[GGA-PBE] C2 Hf3 N2 Zr1 (C2/m, #12), +1.2% biaxial strain in the (001) plane: volume = 12.5 Å³/atom
[GGA-PBE] In (Im-3m): density = 6.940 g/cm³, mean distance to the nearest neighbour = 3.292 Å, lattice constant a = 3.802 Å, mean distance from the In site to its 8 nearest neighbours = 3.292 Å; vs experiment: In (distorted fcc, I4/mmm): density 7.3 g/cm³
[r2SCAN meta-GGA] Au1 Co2 Sn1 (P-6m2, #187) (remark: doubtful: it includes the strain energy of another functional's geometry): energy of formation = 0.30 eV/atom
[AM05] S1 Se1 Sn2, atomically thin sheet (remark: doubtful): ionization energy = 4.38 eV
[RPBE] Al2 Ge2 Se5 (P-3m1, #164) (remark: doubtful): density of states within about 0.2 eV of the Fermi level = 0.042 states/eV per atom
[HSE06@PBE] Al6 As3 P1 Sb2 (Pmm2, #25), +2.4% uniaxial strain along [010], other dimensions held: calculated smallest direct gap = 1.338 eV
[PBE+U] Ni3 O4 Tl1 (I4/m, #87): lattice constant a = 6.723 Å, lattice constant c = 9.442 Å
[PET-MAD-S 1.6 (machine-learned potential)] Au2 Na2 Se1 Te1 (P4mm, #99), at 1 GPa: lowest optical phonon at the zone centre (negative if imaginary) = -61.57 cm⁻¹
[EAM (force field)] Fe3PtNi4 (R-3m), +1.5% biaxial strain in the (0001) plane: volume = 11.5 Å³/atom
[GGA-PBE] rhombohedral Sb, +2% biaxial strain in the (0001) plane (remark: doubtful): density of states within about 0.2 eV of the Fermi level = 0.058 states/eV per atom
[PBE0@PBE] Ga3AlP4 (Amm2), +1.5% biaxial strain in the (001) plane, other dimensions held: calculated smallest direct gap = 2.857 eV
[r²SCAN+rVV10] Be3 Hg1 O4 (I-42m, #121) (remark: without LO-TO splitting): top optical phonon = 706 cm-1